Computed values

HfMgN2 (I41/amd, No. 141) | DFT (r2SCAN) | net magnetic moment: 0.0 μB/atom
Ni3Li (Imm2, No. 44) | DFT (r2SCAN) | density: 7.21 g/cm³ | energy above competing phases: 12 meV/atom | cohesive energy: 3.87 eV/atom | states at Fermi level: 0.65 per eV per atom
Sc2Sr3O5Br2 (I4/mmm, No. 139) | r2SCAN0 | calculated band gap: 7.0 eV
Ba3BO3P (P63/mmc, No. 194) | r2SCAN+rVV10 | formation energy: -2.5 eV/atom
RbOH·H2O (Cmc21, No. 36) | r2SCAN+rVV10 | formation energy: -1.3 eV/atom; vs measured: RbOH(H2O) (phase not stated): formation enthalpy -177.8 kcal/mol (298 K)
PbHfBr6 (P-31c) | r2SCAN+rVV10 | formation energy: -1.4 eV/atom
Au2Cs3Br (Cmcm, No. 63) | r2SCAN+rVV10 | formation energy: -0.9 eV/atom
KGaGe (P63/mmc) | r2SCAN+rVV10 | volume: 27 Å³/atom
EuTeS3 (R3c, No. 161) | the free ion's multiplets | free f ion's effective moment at 300 K: 7.9 μB
copper(I) vanadate (Cu3VO4) (I-42m, No. 121) | r2SCAN+rVV10 | density: 5.59 g/cm³ | energy above competing phases: 64 meV/atom | cohesive energy: 4.95 eV/atom
HfCeF7 (P21, No. 4) | DFT (r2SCAN) | shear modulus: 25 GPa | Young's modulus: 63 GPa
NiNa2C2 (P-3m1, No. 164) | hybrid DFT (HSE06) | calculated least direct gap: 0.51 eV